{"compound": "Bi3InSb2Te9", "system": "neutral Te vacancy (site 7 of 9) in a sheet, 30-atom cell", "method": "r2SCAN", "ionization potential [eV]": 4.94}
{"compound": "Ge2Si", "space_group": "I4_1/amd", "system": "(101) surface, 7.7 Å film, hydrogen-capped", "method": "PBEsol", "ionization potential [eV]": 4.53}
{"compound": "Ba-Ca-Pb compound BaCaPb", "space_group": "P4/nmm", "system": "(001) surface, 8.4 Å film", "method": "PBEsol", "ionization potential [eV]": 2.16}
{"compound": "triberyllium dinitride (Be3N2)", "space_group": "P6_3/mmc", "system": "(10-10) surface, 7.4 Å film", "method": "HSE06", "ionization potential [eV]": 5.75}
{"compound": "RhClI2", "system": "Te substituting for I in a sheet, 1 in 16", "method": "LDA", "remark": "doubtful", "ionization potential [eV]": 5.52}
{"compound": "rubidium hexafluorobismuthate (RbBiF6)", "space_group": "R-3", "system": "(11-20) surface, 3.9 Å film", "method": "TM", "ionization potential [eV]": 9.59}
{"compound": "CdZnSeTe", "space_group": "Cc", "system": "(010) surface, 12.9 Å film", "method": "HSE06", "ionization potential [eV]": 5.97}
{"compound": "SnSi6C", "space_group": "Cm", "system": "(010) surface, 7.3 Å film", "method": "r2SCAN", "ionization potential [eV]": 4.68}
{"compound": "In2AlNP2", "space_group": "Imm2", "system": "(100) surface, 9.4 Å film", "method": "LDA", "ionization potential [eV]": 5.25}
{"compound": "CaRhSb2", "space_group": "R3m", "system": "(11-20) surface, 8.5 Å film", "method": "r2SCAN+rVV10", "ionization potential [eV]": 3.91}
{"compound": "CoSeBr", "space_group": "C2/m", "system": "2D form, 3 layers", "method": "LDA", "ionization potential [eV]": 5.16}
{"compound": "calcium hafnium oxide (CaHfO3)", "space_group": "R-3", "system": "(0001) surface, 10.1 Å film", "method": "r2SCAN+D3(BJ)", "ionization potential [eV]": 4.31}
{"compound": "Sr2SbBr", "space_group": "I4_1/amd", "system": "(101) surface, 17.5 Å film", "method": "PBEsol", "ionization potential [eV]": 2.95}
{"compound": "MgGa2GeN4", "space_group": "I-42m", "system": "(100) surface, 6.9 Å film", "method": "r2SCAN+SOC", "ionization potential [eV]": 5.98}
{"compound": "strontium molybdenum fluoride SrMoF6", "space_group": "Fm-3m", "system": "(110) surface, 9.2 Å film", "method": "HSE06", "ionization potential [eV]": 5.70}
{"compound": "InNbO4", "space_group": "C2/m", "system": "(110) surface, 11.1 Å film", "method": "PBEsol", "ionization potential [eV]": 6.98}